## amorphous ternary oxide containing indium and gallium in a mole ratio of 1 to 5, In atom (bonded to 5 O; to 6 O without the defect; 3.42 Å from the defect) at an O vacancy (charge 0; the missing O was bonded to 1 In and 2 Ga; nearest metals In at 1.4 Å, Ga at 1.5 Å, Ga at 2.5 Å, In at 3.4 Å and Ga at 3.6 Å)
r2SCAN results
remark: not checked against measurements; a learned potential made the glass; with the core hole its sign may differ
initial-state In 1s core-level binding energy shift relative to the In average in the defect-free film: 0.03 eV
initial-state indium 1s core-electron binding energy minus that of the same atom without the defect: -0.15 eV